With PBEsol, we obtain for NiPdCo₄ [P6̄m2] an atomic volume of 11 Å^3/atom.

With TM, we obtain for Al₂MgSe₃S [Cm] an atomic volume of 24 Å^3/atom.

Calculations on Zr4CS [P2/m] with SevenNet-l3i5 (machine-learned potential) yield an atomic volume of 19 Å^3/atom.

With HSE06, we obtain for Sn₄Ge₄TeSSe₆ [Pm] an atomic volume of 26 Å^3/atom.

With r2SCAN, we obtain for CuAgSr₂O₄ [P4/mmm] an atomic volume of 14 Å^3/atom.

With r2SCAN+rVV10, we obtain for Ni₃GeSi [P6̄m2] an atomic volume of 12 Å^3/atom.

With PET-MAD-S 1.6 (machine-learned potential), we obtain for Ga₅IrSc₃ [P6̄2m] an atomic volume of 17 Å^3/atom.

With PET-OMat-S (machine-learned potential), we obtain for Al₂CoTi [R3̄m] an atomic volume of 15 Å^3/atom.

Calculations on Cu₂Ag₂Ba₂Se₃S [Cm] with HSE06 yield an atomic volume of 24 Å^3/atom.

With AM05, we obtain for ZrHf₃N [Pm3̄m] an atomic volume of 18 Å^3/atom.

Calculations on InZn₂AgSr [Imm2] with SevenNet-0 (machine-learned potential) yield an atomic volume of 24 Å^3/atom.

With PBEsol, we obtain for LuLaSr₂F₁₀ [C2] an atomic volume of 14 Å^3/atom.

Calculations on Ga2AsSb [P21] with PET-OMAD-S (machine-learned potential) yield an atomic volume of 21 Å^3/atom.

With MACE-MPA-0 (machine-learned potential), we obtain for SrCrNiP2 [F222] an atomic volume of 18 Å^3/atom.

Calculations on Mg2Sc2Pd [I4/mmm] with r2SCAN yield an atomic volume of 21 Å^3/atom.

With r2SCAN, we obtain for Ni₃Ta₂ [P4/nmm] an atomic volume of 13 Å^3/atom.

Calculations on Cu2Sn3 [P63/mmc] with PBEsol yield an atomic volume of 20 Å^3/atom.

With PBEsol, we obtain for TaTi₂ZrGe₂ [P4mm] an atomic volume of 17 Å^3/atom.

With HSE06, we obtain for Ag₂La₄As₄SO [Cm] an atomic volume of 24 Å^3/atom.

With r2SCAN, we obtain for Nb10Ge7 [P-31m] an atomic volume of 17 Å^3/atom.

Calculations on Bi₂Li₅Cs [P3m1] with r2SCAN yield an atomic volume of 29 Å^3/atom.

Calculations on PbSnBeMgP₄ [I4̄] with SevenNet-0 (machine-learned potential) yield an atomic volume of 24 Å^3/atom.

Calculations on Ti2Ni5Pd [I4/mmm] with r2SCAN yield an atomic volume of 12 Å^3/atom.

With SOGGA, we obtain for Co2ZrGe2 [Fmmm] an atomic volume of 14 Å^3/atom.